At the HSE level, a (11-20)-oriented surface of SrCa<sub>2</sub>N<sub>2</sub> (P-3m1) (9.8 Å film) shows an EA of 1.85 eV. According to TASK, a (100)-oriented surface of ordered Cd<sub>0.5</sub>Hg<sub>0.5</sub>S (Pna2<sub>1</sub>) (14.3 Å film) has an EA of 4.12 eV.